{"compound": "MoSnS4", "space_group": "P-6m2", "method": "r2SCAN+D3(BJ)", "energy of formation [eV/atom]": -0.57}
{"compound": "TaSi₄C₃Ge₂", "space_group": "P3m1", "method": "DFT-LDA", "remark": "doubtful: it includes the strain energy of another functional's geometry", "energy of formation [eV/atom]": 0.14}
{"compound": "CaMgF₄", "space_group": "P4/mmm", "system": "-2% biaxial strain in the (100) plane", "method": "DFT (PBE)", "volume [Å³/atom]": 11.9}
{"compound": "CdZnSeTe", "space_group": "R3m", "system": "on the lattice of HgZnSeTe", "method": "DFT (PBE)", "mean distance to the nearest neighbour [Å]": 2.648, "mean distance from the Cd site to its 4 nearest neighbours [Å]": 2.767}
{"compound": "PbFePO5", "space_group": "C2/m", "method": "PBE+U", "net moment [μB/atom]": 0.00}
{"compound": "perovskite Ti₃AlN", "system": "+1.5% biaxial strain in the (001) plane, other dimensions held", "method": "DFT (PBEsol)", "energy relative to the unstrained cell [meV/atom]": 5.974, "mean in-plane stress, positive in tension [GPa]": 5.145}
{"compound": "CoMn", "space_group": "Pm-3m", "method": "DFT (PBE)", "volume [Å³/atom]": 11.7}
{"compound": "ordered Mg₀.₅Zn₀.₅O", "space_group": "P3m1", "method": "PBEsol+U", "energy relative to the C2/m structure [meV/atom]": 15.72}
{"compound": "PbSn₄Se₅", "space_group": "I4/mmm", "system": "+1.5% uniaxial strain along [100]", "method": "hybrid DFT (HSE06)", "calculated band gap [eV]": 0.00}
{"compound": "TiSn₂S₅Se", "space_group": "P3m1", "method": "MACE-MPA-0+D3(BJ) (machine-learned potential)", "elastic constant C44 [GPa]": 10.55}
{"compound": "In5GaN4As2", "space_group": "P31m", "method": "DFT (PBEsol)", "lattice constant a [Å]": 6.485, "lattice constant c [Å]": 6.014, "density [g/cm³]": 6.442, "mean distance to the nearest neighbour [Å]": 2.185}
{"compound": "Fe₃O₂F₄", "space_group": "Pmn2₁", "method": "RPBE", "remark": "not the ground state", "largest spin moment on one atom [μB]": 4.034}